Computed values

Within harmonic transition-state theory on optB88-vdW//rev-vdW-DF2, CH2F2(a) → CHF2(a) + H(a) on the Rh(100) facet (remark: the same calculation in rev-vdW-DF2 missed its lab check on barriers) is found to have a log10 of the forward rate constant in s⁻¹ at 200 °C of 6.7, a log10 of the forward rate constant in s⁻¹ at 300 °C of 7.5, a log10 of the forward rate constant in s⁻¹ at 400 °C of 8.2, a log₁₀(k_−1/s⁻¹), reverse step, per site with θ = 1 for each reacting adsorbate, T = 300 °C of 5.0 and a log10 of the reactive sticking probability at 300 °C of -4.9.
The etch step *Ta + *OH + HF(g) + NH3(g) → *Ta-F + H2O(g) + NH3(g) (HF turning OH into H2O, with NH3 as the proton's relay) on amorphous Ta2O5 surface bearing 4.7 OH per square nanometer (at a site with one Ta that starts bonded to O at 1.88, O at 1.89, O at 1.90, O at 1.91 and O at 2.05 Å, 1.27 nm² cell) was studied in HSE06-D3(BJ)//r2SCAN+rVV10 (remark: not checked against measurements; a better way to the gas may need less; a higher saddle may lie on the way; one patch of a glass that a learned potential made; the saddle covers only a later part of the step; the surface is metastable, as it has a lower form), where its overall reaction barrier, taken as the greatest climb from any state to a later one on the energy profile including desorption equals 1.47 eV.
NH2* on CH2CHCH2-precovered Ir(111), 2.9 CH2CHCH2 nm⁻² (A = 1.03 nm²) was studied in rev-vdW-DF2 (remark: this method missed its lab check on clean surfaces), where its formation energy ΔEf with respect to gaseous NH3 and H2 equals -0.24 eV and its change in adsorption energy relative to the clean surface (positive = weaker binding) equals 0.27 eV.
Within r2SCAN+rVV10, a C atom (bonded to 2 C and 2 Co) of intact adsorbed dicobalt hexacarbonyl tert-butylacetylene on bare C54-TiSi2(001) (coverage 0.64 per nm²) (remark: the thin slab distorts; the surface is metastable, as it has a lower form; partly dissociated, with a bond stretched by over 18%) is found to have a smallest bonded C–C distance of 1.35 Å, a maximum bond distance r_max(C–C) of 1.51 Å, a smallest bond length d(C–Co) of 2.03 Å, a longest C–Co bond of 2.08 Å and a height h above the top non-H atom of the adsorbate-free slab of 3.3 Å.
Within r2SCAN meta-GGA, 1.4×10²¹ cm⁻³ Se-doped GaAlAs2 (P-4m2 host, As-site dopant fraction 6.25%) (neutral dopants arranged periodically in an ordered alloy, fixed undoped r2SCAN cell, without spin-orbit interaction) (remark: not checked against measurements) is found to have a number of delocalised electrons contributed per dopant of 1.
Within r2SCAN on HSE06 geometries, Se on As's site next to interstitial H in zinc-blende GaAs (space group F-43m) (charge +1, spin 1/2, about C3v symmetry, nucleus: Ga with 1 H at 1.69 Å and 3 As at 2.42 Å, 3.45 Å from the atom with the most spin) (remark: this charge is never the stable one; the isotropic part lacks core polarization; in a test radical the isotropic part was over 25% off the all-electron value) is found to have a gallium-69 contact hyperfine constant of 347 MHz and a ⁶⁹Ga anisotropic hyperfine parameter b (A∥ = a + 2b) of 79.8 MHz.
Within PBEsol + non-self-consistent spin-orbit coupling on rescaled r2SCAN geometries, an unsupported 1.12-nm-thick nanosheet with (101) faces, made of Mo2N (space group I4_1/amd, #141) (18 atomic layers thick, Mo outermost and Mo/N second on each side, 0.94 Å apart before relaxation, current in the [1-1-1] direction at 300 K) (remark: not checked against measurements) is found to have a ballistic conductance per unit width of 5.89 G₀/nm, an area-specific ballistic conductance G_bal/A of 0.408 ×10¹⁵ S/m², a ratio of ballistic conductance per cross-sectional area to that of the bulk of 0.449 and a conductivity ratio σ/σ_bulk assuming equal, constant relaxation times of 0.210.
Within r2SCAN meta-GGA, an O atom (bonded to 2 In, 1 Ga and 1 Zn; 3.97 Å from the defect) at an O vacancy holding two H (charge +2; as one H on metal and a hydroxyl; the missing O was bonded to 2 In and 1 Ga; nearest metals In at 2.0 Å, In at 2.1 Å, Ga at 2.8 Å, Ga at 3.0 Å and Ga at 3.4 Å) in In-Ga-Zn oxide (amorphous, 3:2:1 metal atomic ratio) (remark: not checked against measurements; a learned potential made the glass; without the cell's charged background, about 0.2 eV higher per unit of positive charge; with the core hole its sign may differ) is found to have a ΔEB(O 1s, initial state) with respect to the pristine-film O average of 0.29 eV and an initial-state ΔBE(O 1s) vs. the same atom without the defect of -0.03 eV.